Compound; Space group; Case; Theory; Remark; Result
tetragonal TiAl; P4/mmm, #123; Cl at a vacancy trap on the Al sublattice, Cl coordinated by 4 Ti and 4 Al, vacancy formation energy included, Cl from HCl releasing H2, removed Al referenced to elemental Al; RPBE on rescaled r2SCAN geometries; "not checked against measurements; run without spin, though r2SCAN would give the crystal moments"; "solution energy (without zero-point energy) 2.69 eV; solution energy (with zero-point energy from r2SCAN) 2.69 eV"
a-InGaZnO (In:Ga:Zn = 2:3:1); -; "Ga atom (bonded to 4 O; 3.52 Å from the defect) at an O vacancy holding two H (charge 0; as two H on metals; the missing O was bonded to 2 In and 1 Ga; nearest metals Ga at 1.8 Å, In at 2.1 Å, In at 2.5 Å, Ga at 3.0 Å and Zn at 3.0 Å)"; LAK on r2SCAN geometries; "such values missed their lab check; a learned potential made the glass"; quadrupole coupling C_Q of ⁷¹Ga 11.3 MHz
solid Fe(C18H26Si) (C18H26Si has SMILES CC1(C)C=C[C-]([Si](C)(C)[C-]2C=CC(C)(C)C=C2)C=C1); -; molecular solid crystallizing in P21/c, primitive cell containing 4 formula units; rev-vdW-DF2; "this method missed its lab check on differences between like compounds; this functional's sublimation energies depend on the pseudopotentials"; "static sublimation energy (no vibrations) 106.8 kJ/mol; sublimation enthalpy at 298 K (estimated as the static energy minus 2RT) 101.8 kJ/mol; energy to separate the crystal into unrelaxed molecules 110.1 kJ/mol; energy change of a free molecule on relaxing from its shape in the crystal -3.3 kJ/mol"
hexagonal La2O3; P-3m1; Hf on La's site next to Sr on La's site, charge +1, spin 1/2, about C1 symmetry, nucleus: Sr with 6 O at 2.41 to 2.76 Å, part of the defect, 5.46 Å from the atom with the most spin; r2SCAN on HSE06 geometries; a lower, rearranged state exists; "quadrupole coupling eQVzz/h of ⁸⁷Sr 80.6 MHz; net spin on the atom (in its Voronoi cell) 0.000 electrons"
transition state for gas-phase addition of HF to RuOF4 to form Ru(OH)F5; -; singlet pathway; ωB97X-D3(BJ); spin-contaminated; "magnitude of the imaginary frequency 1211 cm-1; total Hirshfeld charge on the first reactant's atoms 0.04 e; magnitude of the net spin population on the first reactant's atoms 0.02"
Al vacancy near the interface of Si3N4 on polar Al0.25Ga0.75N surfaces; -; site 5.8 Å inside Al0.25Ga0.75N from interface 1, where the metal face (0001) of Al0.25Ga0.75N meets Si3N4, with 4 N nearest neighbours; HSE06; "one site in one model; this method missed its lab check; includes rebonding"; "vertical level above valence band of Al0.25Ga0.75N (charge 0 to -1) 2.10 eV; relaxation energy after the vertical transition (charge 0 to -1) 0.54 eV; vertical level above valence band of Al0.25Ga0.75N (charge -1 to 0) 0.66 eV; relaxation energy after the vertical transition (charge -1 to 0) 0.91 eV; mass-weighted displacement ΔQ between the charge states (0/-1) 3.7 amu^½ Å"
Al-O bond breaking by HCl(aq) in Al2O3 modeled as an Al(OH)F(H2O)-OAl(OH)2(H2O) cluster; -; 3 additional explicit water molecules, 1 M preassociated etchant, incoming ligand binds to the metal first; r2SCAN-D4/SMD//B3LYP-D4; "this method missed its lab check; the change with temperature is unreliable; the metal has fewer neighbors than in many solids, so may react far more easily than its film; the metal may hold too few waters; ωB97M-V's barriers on metals are below measured ones; forms with a further bridge, which can be much lower, were left out"; log10 of the Eyring rate per bond in s⁻¹ (80 °C, 1 mol/L of preassociated etchant) 3.1
gaseous IrCl2Br2; -; name: dibromodichloroiridium; binary-encounter-Bethe (BEB) theory on G0W0 levels//ωB97X-D3(BJ); "not checked against measurements; a ground state's spin is unsure"; "electron-impact ionization rate coefficient (Maxwellian electrons, kT = 2 eV) 6.2e-16 m³/s; electron-impact ionization rate coefficient (Maxwellian electrons, kT = 3 eV) 5.1e-15 m³/s; electron-impact ionization rate coefficient (Maxwellian electrons, kT = 5 eV) 3.3e-14 m³/s; electron-impact ionization rate coefficient (Maxwellian electrons, kT = 10 eV) 1.6e-13 m³/s"
β-Si3N4(0001) with surface densities of 6.0 NH2/nm² and 6.0 NH/nm²; -; "etch step (*N)SiF3 + HF(g) + HF(g) → *NH + HF(g) + SiF4(g) (HF breaking the last Si-N back bond, with a second HF as the proton's relay; once the site has reacted with 2 HF; the site also has a dative bond), A = 1.50 nm² per surface cell"; r2SCAN+rVV10; "a proton is already shared or passed in the adsorbed state; other bonds change too; the reference surface relaxed to a lower form"; zero-point correction to the co-adsorption energy of both molecules before reaction 0.17 eV
tetragonal GaAlSb2; P-4m2, #115; Br_Sb, alloy with an ordered atomic arrangement; HSE06; a charge may not be stable; "zero phonon line (hole capture at charge +1) 0.83 eV; relaxation energy (hole capture at charge +1) 0.39 eV; mean phonon energy (hole capture at charge +1) 17 meV; lower bound on the Huang Rhys factor (hole capture at charge +1) 23.1; classical barrier to nonradiative capture (hole capture at charge +1) 0.13 eV; emission peak if radiative (hole capture at charge +1) 0.44 eV"
cubic Y2O3; Ia-3; Al on Y's site next to Al on Y's site, charge -1, spin 1/2, on the Y site with 6 O at a mean 2.28 Å and the Y site with 6 O at a mean 2.28 Å, about C1 symmetry, nucleus: Al with 4 O at 1.82 to 1.86 Å, part of the defect, 3.26 Å from the atom with the most spin; r2SCAN on HSE06 geometries; the isotropic part lacks core polarization; "isotropic ²⁷Al hyperfine coupling a 31.4 MHz; axial ²⁷Al hyperfine coupling b (A∥ = a + 2b) 0.65 MHz"
an extra Ir atom in amorphous SiO2 of ordinary density, built by bond switching; -; charge -1, Fermi level at mid-gap, mean over cells' lowest sites; DD-PBE0 on r2SCAN geometries; "not checked against measurements; the glass is a bond-switching model"; solution energy (against a free Ir atom) 0.69 eV